Simulation summary

r2SCAN run on La2Co2Cu [Immm] finished: stiffness coefficient c44 = 13.9 GPa, stiffness coefficient c55 = 9.2 GPa, stiffness coefficient c66 = 26.0 GPa
r2SCAN+rVV10 run on Na2IrO6H6 [P-1, #2] finished: stiffness coefficient c11 = 65.4 GPa, stiffness coefficient c12 = 24.5 GPa, stiffness coefficient c13 = 21.6 GPa, stiffness coefficient c22 = 65.4 GPa, stiffness coefficient c23 = 25.1 GPa, stiffness coefficient c33 = 68.8 GPa